PBE+U predicts that a sheet of CdZnI4 has an ionization potential (IP) of 6.11 eV.
HSE06@PBE predicts that a 2D sheet of WMoS₄ has an ionization potential (IP) of 5.97 eV.
LAK predicts that a sheet of WTe2 has an ionization potential (IP) of 4.68 eV.
PBEsol predicts that a sheet of MgCdBr4 has an ionization potential (IP) of 7.14 eV.